Crystal  Symmetry  Theory  Colour CIELAB (L*)  Colour CIELAB (a*)  Colour CIELAB (b*)  Colour CIELAB (C*)
rhombohedral GaIr2MgSc4  R-3m  r²SCAN  68  5  -1  5
rhombohedral Sc8Si3Te4S  R-3m  r²SCAN  68  6  1  6
tetragonal Al2Ga8Zn  P4/mmm  r²SCAN  97  0.00  0.00  0.00
orthorhombic Ir2Y7S2  Imm2  r²SCAN  70  3  7  7